DFT results

oxygen vacancy with incorporated fluorine near the interface between amorphous HfO2 and the amorphous InGa3Zn2O8 beneath it, at a depth of 5.8 Å in amorphous HfO2 from interface 1
functional: HSE06
remark: one site in one model; shallow levels aren't counted
equilibrium charge state over the entire bandgap of amorphous InGa3Zn2O8: 1 e

Mg on Ga's site near the interface of amorphous Al2O3 on amorphous InGa3Zn2O8, 2.3 Å into the amorphous InGa3Zn2O8 from interface 1
functional: r2SCAN
remark: one site in one model; shallow levels aren't counted
equilibrium charge state over the entire bandgap of amorphous InGa3Zn2O8: -1 e